DFT results

| Compound | Symmetry | Case | Functional | Remark | Result |
|---|---|---|---|---|---|
| Cs2AuI (cesium gold iodide) | Fm-3m | - | PBEsol | - | lowest zone-center optical phonon frequency (negative if imaginary) 35.60 cm^-1; average high-frequency dielectric constant 4.250; polarization-averaged long-wavelength refractive index 2.062; signed birefringence (nε − nω) 0.000 |
| Ag2ZrCl6 (silver zirconium chloride) | R-3 | - | r2SCAN+D3(BJ) | - | formation energy from the elements -1.5 eV atom⁻¹ |
| NaScGeO4 | I-4 | - | r2SCAN | doubtful | orientationally averaged effective hole mass (harmonic average) 4.616 m0 |
| Ag2HgGeSe3Te | Cm | P = 1 GPa | HSE12 | - | volume 27 Å3/atom |